Compound	Space group	System	expt.	Theory	Result
orthorhombic ordered Sn0.5Si0.5O2	Cmmm	-	-	DFT (PBE)	minimum optical phonon frequency ω_min at the Γ point (imaginary modes negative) 142.2 cm⁻¹
willemite-II N4Si3	-	-	-	DFT-LDA	minimum optical phonon frequency ω_min at the Γ point (imaginary modes negative) 272.4 cm⁻¹
hexagonal C2SiTi	P63mc	-1% isotropic strain within the (0001) plane	-	PET-OMAD-S (machine-learned potential)	minimum optical phonon frequency ω_min at the Γ point (imaginary modes negative) 100.5 cm⁻¹
LaLi2In	Fm-3m	-	-	DFT (PBE)	minimum optical phonon frequency ω_min at the Γ point (imaginary modes negative) 100.5 cm⁻¹
trigonal ordered AlSb0.5As0.5	P3m1	-	-	r²SCAN+rVV10	minimum optical phonon frequency ω_min at the Γ point (imaginary modes negative) 59.66 cm⁻¹
Bi2SeTe2	-	two-dimensional crystal	-	DFT (PBE)	minimum optical phonon frequency ω_min at the Γ point (imaginary modes negative) 34.40 cm⁻¹
half-Heusler GeNiTi	F-43m	-	-	DFT (PBE)	minimum optical phonon frequency ω_min at the Γ point (imaginary modes negative) 234.9 cm⁻¹
tetragonal AlGa2P3	I-4m2	-	-	DFT (PBEsol)	minimum optical phonon frequency ω_min at the Γ point (imaginary modes negative) 95.59 cm⁻¹
Cu2ScGaO4	P-3m1	-	-	PBE+U	minimum optical phonon frequency ω_min at the Γ point (imaginary modes negative) 47.05 cm⁻¹
Al8As7P	Pmm2	-	-	PET-OMat-S (machine-learned potential)	minimum optical phonon frequency ω_min at the Γ point (imaginary modes negative) 70.21 cm⁻¹
tetragonal Hf2KLaO6	P4/mmm	-	-	DFT (PBE)	minimum optical phonon frequency ω_min at the Γ point (imaginary modes negative) -73.97 cm⁻¹
ScHfCu2	P4/mmm	-	-	DFT-LDA	minimum optical phonon frequency ω_min at the Γ point (imaginary modes negative) 117.8 cm⁻¹
trigonal As2In3P	P3m1	-	-	DFT (PBEsol)	minimum optical phonon frequency ω_min at the Γ point (imaginary modes negative) 38.45 cm⁻¹
rhombohedral InNi2PTi2	R3m	-	-	PET-OMat-S+D3(BJ) (machine-learned potential)	minimum optical phonon frequency ω_min at the Γ point (imaginary modes negative) 125.6 cm⁻¹
InS	-	two-dimensional crystal	-	MACE-MPA-0 (machine-learned potential)	minimum optical phonon frequency ω_min at the Γ point (imaginary modes negative) 47.92 cm⁻¹
GaN	-	+1% isotropic strain within the (0001) plane	unstrained GaN (wurtzite, P63mc): electronic permittivity = 5.35 (high-frequency), refractive index = 2.5 (298 K, near band gap energy)	DFT (PBEsol)	minimum optical phonon frequency ω_min at the Γ point (imaginary modes negative) 139.5 cm⁻¹; mean clamped-ion dielectric constant 5.930; mean long-wavelength refractive index 2.435
kotulskite (PdTe)	P63/mmc	-	-	DFT (PBEsol)	minimum optical phonon frequency ω_min at the Γ point (imaginary modes negative) 75.74 cm⁻¹
triclinic Hf2O12Si3Zr	P1	-	-	SevenNet-l3i5+D3(BJ) (machine-learned potential)	minimum optical phonon frequency ω_min at the Γ point (imaginary modes negative) 32.74 cm⁻¹
trigonal Se	P3121	-	-	PBE+D3(BJ)	minimum optical phonon frequency ω_min at the Γ point (imaginary modes negative) 125.2 cm⁻¹
CdHgSSe	R3m	-1% uniaxial strain along [0001]	-	DFT (r2SCAN)	minimum optical phonon frequency ω_min at the Γ point (imaginary modes negative) 24.47 cm⁻¹
LiAlTe2	R3m	-	-	DFT (PBEsol)	minimum optical phonon frequency ω_min at the Γ point (imaginary modes negative) 36.63 cm⁻¹
rhombohedral ordered K0.5Na0.5I	R-3m	-1.5% isotropic strain within the (0001) plane	-	DFT (PBEsol)	minimum optical phonon frequency ω_min at the Γ point (imaginary modes negative) 52.59 cm⁻¹
trigonal Al2GaInP4	P3m1	-	-	GFN1-xTB (tight binding)	minimum optical phonon frequency ω_min at the Γ point (imaginary modes negative) 48.20 cm⁻¹
Ti2MnOs	Fm-3m	at 1.5 GPa	-	DFT (PBE)	minimum optical phonon frequency ω_min at the Γ point (imaginary modes negative) 202.3 cm⁻¹